Calculated properties

DFT-r2SCAN predicts that AuMg8Pt2 in C2/m, no. 12 has a platinum 5d density of states at the Fermi energy per eV per platinum atom of 0.13 and a gold 5d density of states at the Fermi energy per eV per gold atom of 0.041.